Computed values

Ti3NbO8 (C222), +0.5% (001) biaxial strain by PBE -> highest spin moment of any atom 0.116 μ_B, strain energy E_s 0.304 meV per atom, direction-averaged in-plane stress σ_ip (positive for tension) 0.930 GPa
RbNaTa2O6 (P4/mmm) by PBE -> formation energy from the elements -2.61 eV per atom